Calculated properties

At the r2SCAN level, a 2D sheet of Ga<sub>4</sub>Te<sub>2</sub>SeS in Pm (1L) shows a valence band maximum below the vacuum level of 5.77 eV.

At the AM05 level, the (11-20) surface of aluminium oxide in R3m (7.5 Å thin film) shows a valence band maximum below the vacuum level of 6.70 eV.